Task: estimate the mTASK result for monoclinic SrS₂ (010) in C2/c (11.2 Å thick layer).
Answer: ionization energy 4.21 eV

Q: What does r2SCAN+SOC give for Pt substituting for Au in BaAuGe in P213 (12.5% Pt)?
A: The D(E) averaged from about 0.4 eV below to about 0.4 eV above EF is 0.454 states/eV per atom.

Q: What does MGGAC give for a neutral vacant Zn site in tetragonal Fe₂ZnGa in P4/mmm (32-atom simulation cell)?
A: The D(E) averaged from about 0.4 eV below to about 0.4 eV above EF is 0.515 states/eV per atom, the electron spin polarization in an energy window around EF is -35.47 %, the net magnetic moment of the simulation cell (spin only) is 41.71 μB and the largest atomic spin magnetic moment is 2.817 μB.

Task: estimate the optB88-vdW result for triclinic Pt₂Te₂Se₃S₅ in P1 (remark: doubtful: it includes the strain energy of another functional's geometry).
Answer: formation energy -0.16 eV per atom

Task: estimate the HSEsol result for a neutral vacant Zr site (3-fold site) in monoclinic Zr₄ZnO₂ in P2₁/m (28-atom simulation cell).
Answer: D(E) averaged from about 0.4 eV below to about 0.4 eV above EF 0.361 states/eV per atom

Q: What does DFT (LDA) give for a Hg-for-Ag substitution in monoclinic AgH₃NBr in P2₁/m (sublattice concentration 1/8) (remark: doubtful: it includes the strain energy of another functional's geometry)?
A: The ΔE_sub is 0.74 eV.

Task: estimate the r2SCAN+D3(BJ)-ATM result for the (11-20) surface of ScSH in P-6m2 (8.7 Å film).
Answer: surface energy σ 1.47 J m-2

Q: What does DFT-r2SCAN give for a neutral vacant Si site (next to 4 Si) in a sheet of Si₂Te (24-atom host supercell, Si-rich regime)?
A: The defect formation enthalpy ΔHf is 2.60 eV.

Task: estimate the DFT-r2SCAN result for the (110) surface of Ti2Ni in Cmcm (8.5 Å film).
Answer: mean NN distance 2.446 Å, vertical distance between the film's topmost and bottommost nuclei 6.779 Å and shortest nearest-neighbor distance 2.253 Å

Task: estimate the DFT (LDA) result for tetragonal Ti₄Rh₅Al (110) in P4/mmm (8.2 Å thick layer).
Answer: D(E) averaged from about 0.2 eV below to about 0.2 eV above EF 0.980 states/eV per atom

Task: estimate the BEEF-vdW result for a Na-for-Bi substitution in tetradymite-type Bi₂Se₂Te (sublattice concentration 1/14) (remark: doubtful: it includes the strain energy of another functional's geometry).
Answer: ΔE_sub 0.21 eV

Q: What does MVS give for a neutral Ta vacancy (site 3 of 7) in Ta13Cr3 in Amm2 (32-atom cell)?
A: The D(E) averaged from about 0.4 eV below to about 0.4 eV above EF is 1.068 states/eV per atom.

Task: estimate the DFT-PBEsol result for a neutral N interstitial in CaAg2Ga2 in P4/nmm (30-atom cell).
Answer: D(E) averaged from about 0.4 eV below to about 0.4 eV above EF 0.396 states/eV per atom

Q: What does DFT-HSE06 give for a Co-for-Ni substitution (site 1 of 5) in tetragonal Ni₁₂AgSn₃ in P4/mmm (Co doping level: 8.33%)?
A: The D(E) averaged from about 0.4 eV below to about 0.4 eV above EF is 0.260 states/eV per atom, the electron spin polarization in an energy window around EF is -5.07 %, the net magnetic moment of the simulation cell (spin only) is 8.489 μB and the largest atomic spin magnetic moment is 2.224 μB.

Task: estimate the DFT-r2SCAN result for Pd substituting for Co in Ta2Co in I4/mcm (1 in 8).
Answer: ΔE_sub 0.26 eV

Task: estimate the r2SCAN+SOC result for tetragonal NbAu₂ in I4/mmm.
Answer: formation energy -0.18 eV per atom

Q: What does DFT (LDA) give for a two-dimensional (2D) nanosheet of rhombohedral BaPbI in R3̄m (2 monolayers) (remark: doubtful)?
A: The work function Φ is 4.88 eV.

Q: What does AM05 give for a Pb-for-Ge substitution (site 3 of 3) in tetragonal Y₂Pt₃AlGe₄ in P4̄m2 (sublattice concentration 1/16) (remark: doubtful: it includes the strain energy of another functional's geometry)?
A: The ΔE_sub is 1.80 eV.

Q: What does HSE12s give for Cd substituting for Ga in UGa3 in Pm-3m (1 in 24)?
A: The D(E) averaged from about 0.4 eV below to about 0.4 eV above EF is 0.299 states/eV per atom and the net magnetic moment of the simulation cell (spin only) is 0.000 μB.

Task: estimate the r2SCAN+D3(BJ) result for an Y-for-Zr substitution (site 1 of 3) in trigonal Zr₃SSe₅ in P3m1 (sublattice concentration 1/12) (remark: doubtful).
Answer: ΔE_sub 0.03 eV

Task: estimate the DFT-PBEsol result for cubic Ca₆VO₈ in Fm3̄m.
Answer: formation energy -2.93 eV per atom

Task: estimate the r2SCAN+rVV10 result for trigonal WMoCrC₃ (112̄0) in P3m1 (4.3 Å thick layer).
Answer: work function Φ 4.47 eV

Q: What does optPBE-vdW give for tetragonal Ir₄Co₅ in I4/mmm?
A: The total magnetic moment per atom is 0.75 μB per atom.

Task: estimate the HSE06+D3 result for a sheet of La2SnI2 in P-3m1 (1 layer).
Answer: mean NN distance 3.256 Å, height difference Δz between the highest and lowest atoms 7.510 Å and cell length a 4.627 Å